Calculations on RaBe3O4 (space group P-62c) with r²SCAN shifted to the HSE06 gap yield a n_∞ of 1.78, an ion-clamped dielectric constant of 3.15, a RI at 589 nm of 1.79, a birefringence in the long-wavelength limit of 0.011, a birefringence Δn at 589 nm of 0.010 and a ν_d of 61. With r²SCAN shifted to the HSE06 gap, we obtain for orthorhombic SrZrO3 (space group Pnma) a n_∞ of 1.98, an ion-clamped dielectric constant of 3.93, a RI at 589 nm of 2.02, a birefringence in the long-wavelength limit of 0.010, a birefringence Δn at 589 nm of 0.011 and a ν_d of 38.